DFT results

| Formula | Space group | System | Method | Result |
|---|---|---|---|---|
| IrGaO4 | I41md | - | DFT-LDA | density of electronic states g(E) within roughly 0.4 eV on either side of the Fermi level 0.385 states/eV per atom |
| Ca$_{3}$Pt$_{4}$Si$_{2}$ | C2/m | point defect V$_{\mathrm{Pt}}^{0}$ (9-fold site), 27-atom simulation cell | r²SCAN+SOC | density of electronic states g(E) within roughly 0.4 eV on either side of the Fermi level 0.449 states/eV per atom |
| MgV$_{2}$O$_{2}$F$_{8}$ | - | point defect Vac$_{\mathrm{F}}^{0}$ (site 2 of 3) in a sheet, 26-atom simulation cell | LDA+U | M$_{tot}$ per cell 0.999 μB; max. atomic spin moment m$_{s}$ 0.578 μB |
| CsVP$_{2}$S$_{7}$ | C2 | point defect Sb$_{\mathrm{P}}$, 1 of 6 replaced | r2SCAN meta-GGA | ΔE$_{sub}$ 1.5 eV |
| Ta$_{2}$WC$_{3}$(001) | I4/mmm | film thickness 13.2 Å | DFT-LDA | workfunction 4.2 eV |
| Pd$_{2}$SnP(010) | Pnma | film thickness 9.2 Å | DFT (PBEsol) | calculated E$_{gap}$ 0.0 eV |
| delafossite AgAlO2 | R-3m | S substituting for O, 1 in 26 | r2SCAN meta-GGA | ΔE$_{sub}$ 3.9 eV |
| IrCo$_{8}$Ni$_{3}$ | P3m1 | - | DFT (PBEsol) | density of electronic states g(E) within roughly 0.4 eV on either side of the Fermi level 1.095 states/eV per atom; near-E$_{F}$ spin polarization -46.20 %; max. atomic spin moment m$_{s}$ 1.698 μB |
| Pd$_{2}$B(010) | Pnnm | film thickness 5.1 Å | r2SCAN meta-GGA | workfunction 4.7 eV |
| YZrBi(100) | P4/nmm | film thickness 4.3 Å | r2SCAN meta-GGA | density of electronic states g(E) within roughly 0.2 eV on either side of the Fermi level 1.429 states/eV per atom |
| chalcopyrite cadmium germanium arsenide | - | point defect Si$_{\mathrm{Ge}}$, 1 of 8 replaced | r2SCAN meta-GGA | ΔE$_{sub}$ -0.2 eV |
| TiWCoPtSi$_{4}$ | Cm | - | r2SCAN meta-GGA | average volume per atom 14 Å³ per atom |
| Y$_{4}$GaTeSe$_{2}$ | P2/m | point defect Se$_{\mathrm{Ga}}^{0}$, supercell size: 32 atoms, reference: pure elements | SevenNet-l3i5 (machine-learned potential) | formation enthalpy -2.1 eV |
| TiPt$_{2}$S$_{2}$Se$_{4}$ | P-3m1 | point defect V$_{\mathrm{Se}}^{0}$ (site 2 of 2), supercell size: 36 atoms, reference: pure elements | r²SCAN+D3(BJ) | formation enthalpy 2.0 eV |
| YTiIr$_{2}$Al(100) | I-4m2 | film thickness 4.0 Å | r²SCAN+SOC | γ$_{surf}$ 1.8 J m⁻² |
| NaRhS$_{2}$ | R-3m | point defect V$_{\mathrm{S}}^{0}$, 28-atom simulation cell | HSE06 hybrid DFT | calculated max. energy gap near E$_{F}$ 1.394 eV; calculated energy gap between occupied and unoccupied states 1.394 eV |
| Ni$_{3}$Au$_{2}$In$_{2}$(0001) | R-3m | film thickness 13.3 Å | DFT-LDA | workfunction 4.9 eV |
| ZrTiSn | P-62m | - | PBEsol+DMFT | largest long-lived d-shell local moment in the paramagnetic state 0.179 μB; largest instantaneous d-electron local moment 1.674 μB; quasiparticle mass enhancement factor m*/m$_{b}$ 1.157 |
| In$_{6}$TeS$_{2}$Se$_{3}$ | Cm | 2D sheet, 2L | r²SCAN+D3(BJ) | energy of cleavage 0.3 J m⁻² |
| TiSn$_{2}$S$_{6}$ | - | vanadium incorporated on the Sn sublattice in a sheet, doped with 12.5% vanadium | HSE06 hybrid DFT | IP 7.3 eV |
| Sr$_{3}$In$_{4}$Ga$_{2}$ | C2/m | - | r²SCAN+SOC | density of electronic states g(E) within roughly 0.2 eV on either side of the Fermi level 0.347 states/eV per atom |
| In$_{2}$GaP$_{2}$Sb(100) | I-4m2 | film thickness 6.3 Å | HISS | calculated lowest direct band-gap energy E$_{dir}$ 1.072 eV |
| Ag7Cu3 | P4mm | (110) surface, 4.0 Å film | r2SCAN meta-GGA | γ$_{surf}$ 1.1 J m⁻² |
| Ba$_{3}$Ru$_{2}$O$_{8}$ | R-3m | - | CHGNet 0.3.0 (machine-learned potential) | average volume per atom 18 Å³ per atom |